Calculated properties

At the HSE06 level, a substitutional nitrogen impurity (N_O) in an amorphous oxide of In and Zn in the atomic ratio 1:3 (at an O site with original bond lengths of 1.95, 2.00 and 2.03 Å (Zn–O) and 2.05 Å (In–O)) (remark: a learned potential made the glass; not checked against measurements, and a related check on crystals missed; the RPA puts such levels lower in energy; one site in one model) shows a trap depth Ec − Et (+/-) of 0.74 eV.
At the HSE06 (relaxed in HSE06) level, a substitutional fluorine impurity (F_O) in an amorphous oxide of In and Zn in the atomic ratio 1:1 (O site whose first coordination shell was Zn at 1.93, 1.95 and 2.18 Å plus In at 2.05 Å) (remark: a learned potential made the glass; not checked against measurements; one site in one model; includes a lasting rearrangement of the glass) shows a trap depth Ec − Et (+/-) of -2.37 eV.
According to r2SCAN, a substitutional nitrogen impurity (N_O) in an amorphous oxide of Ga and Zn in the atomic ratio 2:1 (on a fourfold-coordinated O site with Ga (1.85, 1.92 Å) and Zn (2.20, 2.24 Å) neighbors in the defect-free host) (remark: a learned potential made the glass; not checked against measurements, and a related check on crystals missed; the RPA puts such levels lower in energy; one site in one model; may include the glass's own relaxation) has a trap depth Ec − Et (+/-) of 1.23 eV.
At the HSE06 level, interstitial O in loosely packed, low-density amorphous InGaZnO4 (5.24 g/cm³) (at a site where it rests at charge 0 as a peroxide ion, with O bonded to Zn at 1.96 Å, Zn at 2.10 Å, In at 2.23 Å, and O bonded to Zn at 2.01 Å, In at 2.32 Å) (remark: a learned potential made the glass; not checked against measurements, and a related check on crystals missed; the RPA puts such levels lower in energy; one site in one model) shows a trap depth Ec − Et (0/2-) of 0.96 eV.
At the r2SCAN level, a substitutional fluorine impurity (F_O) in an amorphous oxide of In and Zn in the atomic ratio 5:1 (at an O site originally bonded to Zn at 2.04 Å, In at 2.27 Å, In at 2.32 Å, In at 2.43 Å, In at 2.53 Å) (remark: a learned potential made the glass; not checked against measurements; one site in one model; in a larger cell the conduction band may take its electrons) shows a trap depth Ec − Et (+/-) of -1.31 eV.
According to dielectric-dependent range-separated hybrid r2SCAN, isolated Hf adatom on an unsupported hBN monolayer (remark: the conduction band edge is a weakly bound state; such values missed their lab check) has a trap depth Ec − Et (+/0) of 4.24 eV and a trap depth Ec − Et (0/-) of 1.07 eV.
According to r2SCAN, N on O's site in amorphous In-Ga oxide (In:Ga = 3:1) (at an O site originally bonded to In at 2.15 Å, In at 2.16 Å, In at 2.17 Å, In at 2.21 Å) (remark: a learned potential made the glass; not checked against measurements, and a related check on crystals missed; a single hole may be bound too weakly; one site in one model; includes a lasting rearrangement of the glass) has a trap depth Ec − Et (+/0) of 0.97 eV and a trap level Et − Ev (+/0) of 0.27 eV.
At the r2SCAN level, N_O in amorphous In-Ga-Zn-O (In:Ga:Zn = 2:1:3) (on a fourfold-coordinated O site with Zn (1.94, 1.97 Å) and In (2.12, 2.27 Å) neighbors in the defect-free host) (remark: a learned potential made the glass; not checked against measurements, and a related check on crystals missed; a single hole may be bound too weakly; one site in one model) shows a trap depth Ec − Et (+/0) of 0.85 eV, a trap depth Ec − Et (0/-) of 0.46 eV, a trap level Et − Ev (+/0) of 0.28 eV and a trap level Et − Ev (0/-) of 0.67 eV.
According to DD-PBE0, H at an interstitial site in amorphous In-Ga-Zn oxide (In:Ga:Zn = 2:2:1 at. ratio) (site average) (remark: a learned potential made the glass; not checked against measurements; some of its traps are shallow in r2SCAN, and may ionise in a larger cell) has a trap depth Ec − Et (+/-) of -0.27 eV and a +1/-1 defect level depth below the conduction band edge (positive = below EC), after any hop to a lower-energy site in each charge state of -0.27 eV.
At the HSE06 (relaxed in HSE06) level, interstitial O in amorphous Ga-Zn oxide (Ga:Zn = 5:1) (at a site where it rests at charge 0 as a peroxide ion, with O bonded to Zn at 2.05 Å, Ga at 2.11 Å, Ga at 2.34 Å, and O bonded to Ga at 1.83 Å) (remark: a learned potential made the glass; not checked against measurements, and a related check on crystals missed; the RPA puts such levels lower in energy; one site in one model) shows a trap depth Ec − Et (0/2-) of 1.63 eV.
At the DD-PBE0 level, an interstitial O2 molecule in 1:2:1 amorphous In-Ga-Zn oxide (ratio In:Ga:Zn) (next to a cavity, relaxed structure at charge 0: triplet O2 bound to Zn through one O at 2.37 Å, second O not metal-bound) (remark: a learned potential made the glass; not checked against measurements, and a related check on crystals missed; one site in one model; includes a lasting rearrangement of the glass) shows a trap depth Ec − Et (0/2-) of 1.19 eV, a trap depth Ec − Et (0/-) of 1.23 eV and a trap depth Ec − Et (-/2-) of 1.15 eV.
According to HSE06 (relaxed in HSE06), F on O's site in amorphous Ga-Zn oxide (Ga:Zn = 1:5) (at an O site originally bonded to Zn at 1.82 Å, Zn at 2.05 Å, Zn at 2.12 Å, Zn at 2.18 Å) (remark: a learned potential made the glass; not checked against measurements; one site in one model) has a trap depth Ec − Et (+/-) of -0.15 eV.
At the HSE06 level, O at an interstitial site in amorphous In-Ga-Zn oxide (In:Ga:Zn = 4:2:3 at. ratio) (site relaxing to an O–O peroxide dimer in the 0 charge state, with neighbors Ga at 1.92 Å and Zn at 2.08 Å on one end, two Zn at 1.94 and 1.99 Å on the other) (remark: a learned potential made the glass; not checked against measurements, and a related check on crystals missed; the RPA puts such levels lower in energy; one site in one model) shows a trap depth Ec − Et (0/2-) of 0.80 eV.
According to HISS, F_O in amorphous In-Ga-Zn-O (In:Ga:Zn = 1:3:2) (O site, d(Ga–O) = 1.86, 1.89 Å and d(In–O) = 2.19 Å in the defect-free cell) (remark: a learned potential made the glass; not checked against measurements; one site in one model; includes a lasting rearrangement of the glass) has a trap depth Ec − Et (+/-) of 0.09 eV.
At the HSE06 level, interstitial O in non-crystalline In-Ga oxide of metal ratio In:Ga = 1:5 (site relaxing to a peroxide at q = 0, first O: d(O–Ga) = 1.97, 2.01 Å, second O: d(O–Ga) = 1.95 Å, d(O–In) = 2.23 Å) (remark: a learned potential made the glass; not checked against measurements, and a related check on crystals missed; the RPA puts such levels lower in energy; one site in one model) shows a trap depth Ec − Et (0/2-) of 1.07 eV.
At the r2SCAN level, interstitial O in amorphous In-Ga-Zn oxide (In:Ga:Zn = 10:1:1) (at a site where it rests at charge 0 as a peroxide ion, with O bonded to In at 2.09 Å, In at 2.24 Å, and O bonded to Zn at 2.06 Å, In at 2.14 Å) (remark: a learned potential made the glass; not checked against measurements, and a related check on crystals missed; the RPA puts such levels lower in energy; one site in one model) shows a trap depth Ec − Et (0/2-) of 0.65 eV.
At the HISS level, the O-site F dopant in a-Ga2O3 (Ga–O bond distances of 1.86, 1.89 and 1.96 Å at this oxygen site before the defect is introduced) (remark: a learned potential made the glass; not checked against measurements; one site in one model; includes a lasting rearrangement of the glass) shows a trap depth Ec − Et (+/-) of 0.24 eV.
At the HISS level, interstitial molecular O2 in amorphous gallium zinc oxide (Ga:Zn = 1:2) (site by a void, relaxed structure for q = 0: triplet O2, zero metal coordination on each O) (remark: a learned potential made the glass; not checked against measurements, and a related check on crystals missed; one site in one model; includes a lasting rearrangement of the glass) shows a trap depth Ec − Et (0/2-) of 1.02 eV, a trap depth Ec − Et (0/-) of 1.17 eV and a trap depth Ec − Et (-/2-) of 0.87 eV.
At the HSE06 level, O at an interstitial site in amorphous In-Ga-Zn oxide (In:Ga:Zn = 2:1:2 at. ratio) (site hosting a peroxide anion at net defect charge 0, cation–O distances 2.05 Å (Ga) and 2.24 Å (In) for one atom, 1.91 Å (Ga) and 2.21 Å (In) for the other) (remark: a learned potential made the glass; not checked against measurements, and a related check on crystals missed; the RPA puts such levels lower in energy; one site in one model) shows a trap depth Ec − Et (0/2-) of 0.70 eV.
According to HISS, an interstitial O2 molecule in 3:2:1 amorphous In-Ga-Zn oxide (ratio In:Ga:Zn) (cavity-adjacent position occupied in the 0 charge state by spin-triplet O2, with a 2.58 Å In–O bond and the second O uncoordinated by metal) (remark: a learned potential made the glass; not checked against measurements, and a related check on crystals missed; one site in one model) has a trap depth Ec − Et (0/2-) of 0.91 eV, a trap depth Ec − Et (0/-) of 1.06 eV and a trap depth Ec − Et (-/2-) of 0.77 eV.
According to r2SCAN, interstitial molecular O2 in amorphous indium gallium oxide (In:Ga = 1:1) (averaged over sites neighbouring voids) (remark: a learned potential made the glass; not checked against measurements, and a related check on crystals missed) has a trap depth Ec − Et (0/2-) of 0.40 eV, a trap depth Ec − Et (0/-) of 0.45 eV and a trap depth Ec − Et (-/2-) of 0.32 eV.
According to DD-PBE0, a substitutional fluorine impurity (F_O) in an amorphous oxide of In and Ga in the atomic ratio 1:2 (site average) (remark: a learned potential made the glass; not checked against measurements; some sites trap no further electrons; some of its traps are shallow in r2SCAN, and may ionise in a larger cell) has a trap depth Ec − Et (+/-) of -0.10 eV.
At the DD-PBE0 level, O at an interstitial site in amorphous In-Ga-Zn oxide (In:Ga:Zn = 1:3:6 at. ratio) (site hosting a peroxide anion at net defect charge 0, cation–O distances 1.88 Å (Ga) and 2.04 Å (Zn) for one atom, 1.99 Å (Ga) and 2.00 Å (Zn) for the other) (remark: a learned potential made the glass; not checked against measurements, and a related check on crystals missed; one site in one model) shows a trap depth Ec − Et (0/2-) of 1.53 eV and a trap level Et − Ev (0/2-) of 2.17 eV.
According to HSE06 (relaxed in HSE06), interstitial O in non-crystalline In-Ga oxide of metal ratio In:Ga = 2:1 (site hosting a peroxide anion at net defect charge 0, cation–O distances 1.88 Å (Ga) and 2.39 Å (In) for one atom, 1.90 Å (Ga) and 2.23 Å (In) for the other) (remark: a learned potential made the glass; not checked against measurements, and a related check on crystals missed; the RPA puts such levels lower in energy; one site in one model) has a trap depth Ec − Et (0/2-) of 0.77 eV.
At the HISS level, oxygen vacancy (V_O) in a-In2O3 (simulation cell of 180 atoms, sample ID 1) (remark: a learned potential made the glass; not checked against measurements) shows a CTL (+2/0) depth from the CBM, most stable site at each charge of -0.42 eV.
At the r2SCAN level, N on O's site in amorphous Ga-Zn oxide (Ga:Zn = 1:1) (at an O site originally bonded to Ga at 1.88 Å, Ga at 1.88 Å, Ga at 1.97 Å) (remark: a learned potential made the glass; not checked against measurements, and a related check on crystals missed; a single hole may be bound too weakly; one site in one model) shows a trap depth Ec − Et (+/0) of 1.63 eV, a trap depth Ec − Et (0/-) of 1.01 eV, a trap level Et − Ev (+/0) of 0.29 eV and a trap level Et − Ev (0/-) of 0.91 eV.
At the HSE06 level, O at an interstitial site in amorphous In-Ga-Zn oxide (In:Ga:Zn = 5:1:6 at. ratio) (at a site where it rests at charge 0 as a peroxide ion, with O bonded to Zn at 2.00 Å, In at 2.18 Å, and O bonded to Zn at 2.05 Å, In at 2.20 Å, In at 2.34 Å) (remark: a learned potential made the glass; not checked against measurements, and a related check on crystals missed; the RPA puts such levels lower in energy; one site in one model; includes a lasting rearrangement of the glass) shows a trap depth Ec − Et (0/2-) of 0.91 eV.
According to DD-PBE0, O at an interstitial site in amorphous In-Ga-Zn oxide (In:Ga:Zn = 5:1:3 at. ratio) (at a site where it rests at charge 0 as a peroxide ion, with O bonded to Zn at 2.02 Å, Zn at 2.10 Å, In at 2.23 Å, and O bonded to Zn at 2.00 Å, In at 2.31 Å) (remark: a learned potential made the glass; not checked against measurements, and a related check on crystals missed; a single hole may be bound too weakly; one site in one model) has a trap depth Ec − Et (0/-) of 1.00 eV, a trap depth Ec − Et (-/2-) of 1.35 eV, a trap level Et − Ev (0/-) of 1.85 eV and a trap level Et − Ev (-/2-) of 1.50 eV.
According to r2SCAN, interstitial O in amorphous In-Ga-Zn oxide (In:Ga:Zn = 2:3:1) (at a site where it rests at charge 0 as a peroxide ion, with O bonded to In at 2.11 Å, In at 2.17 Å, and O bonded to In at 2.12 Å, In at 2.12 Å) (remark: a learned potential made the glass; not checked against measurements, and a related check on crystals missed; the RPA puts such levels lower in energy; one site in one model) has a trap depth Ec − Et (0/2-) of 1.14 eV.
According to DD-PBE0, N on O's site in amorphous In-Zn oxide (In:Zn = 2:1) (at an O site originally bonded to Zn at 2.09 Å, In at 2.15 Å, In at 2.17 Å, In at 2.21 Å) (remark: a learned potential made the glass; not checked against measurements, and a related check on crystals missed; a single hole may be bound too weakly; one site in one model) has a trap depth Ec − Et (+/0) of 0.30 eV, a trap depth Ec − Et (0/-) of 0.67 eV, a trap level Et − Ev (+/0) of 2.16 eV and a trap level Et − Ev (0/-) of 1.79 eV.
At the HSE06 level, N_O in amorphous In-Ga-Zn-O (In:Ga:Zn = 3:1:1) (site average) (remark: a learned potential made the glass; not checked against measurements, and a related check on crystals missed; the RPA puts such levels lower in energy) shows a trap depth Ec − Et (+/-) of 0.51 eV.
At the r2SCAN level, a peroxide center from intrinsic hole trapping (q = +2) in amorphous indium-gallium-zinc oxide with a metal atom ratio of 4:1:1 (on atoms within a few Å of an O site at the top of the valence band, originally bonded to Zn at 2.01 Å, Zn at 2.02 Å, In at 2.13 Å, In at 2.27 Å) (remark: a learned potential made the glass; not checked against measurements, and a related check on crystals missed; a single hole may be bound too weakly; one site in one model) shows a trap depth Ec − Et (2+/+) of 0.78 eV and a trap level Et − Ev (2+/+) of 0.28 eV.